Q: What does HSE06 give for Cu2SiO3 [P212121, No. 19]?
A: The calculated minimum direct band gap is 1.66 eV.

Q: What does r²SCAN+rVV10 give for CsKSnBi [Pbcm, No. 57]?
A: The formation energy per atom is -0.46 eV atom⁻¹.

Task: estimate the r²SCAN result for ThW2Si2C [P4/mmm, No. 123].
Answer: net magnetic moment μ 0.00 μB per atom

Q: What does r²SCAN give for the (110) surface of Y3Pt5Cu2 [P4/mbm]?
A: The specific surface energy is 1.55 J/m^2.

Q: What does r²SCAN give for AuSiP [R3m, No. 160]?
A: The bulk modulus B is 87 GPa.

Q: What does HSE06 give for LaAlTeO6 [P-31c, No. 163]?
A: The calculated minimum direct band gap is 5.81 eV.

Q: What does r²SCAN give for a (0001) slab of PbMgO3 [R-3, No. 148]?
A: The ionization potential (IP) is 6.38 eV.

Task: estimate the r²SCAN result for a (1 0 3) slab of Sr3Cu2Sc2O5S2 [I4/mmm, No. 139].
Answer: specific surface energy 0.91 J/m^2

Task: estimate the r²SCAN result for MoRhP [Pnma].
Answer: shear modulus 111 GPa and Young modulus 290 GPa

Task: estimate the r²SCANh result for Ca7CdTi16O40 [Fmm2].
Answer: mean atomic volume 12.7 A^3/atom

Task: estimate the r²SCAN+rVV10 result for CaCd3O4 [Cmmm, No. 65].
Answer: mean atomic volume 13.0 A^3/atom

Q: What does r²SCAN+rVV10 give for Ag16Hg8FeSn7Se8S24 [Cm, No. 8]?
A: The formation energy per atom is -0.27 eV atom⁻¹.